DFT results

titanium molybdenum rhenium sulfide (TiMoReS6) [Cm], external pressure of 3 GPa by r2SCAN+D3(BJ) -> lowest optical phonon at the zone centre (negative if imaginary) 120.4 cm⁻¹
silver copper fluoride (AgCuF6) [R-3], (11-20) in-plane biaxial strain of +2.4%, no out-of-plane cell relaxation by HSE06 -> largest spin moment on one atom 1.241 μB, mean in-plane stress, positive in tension 2.506 GPa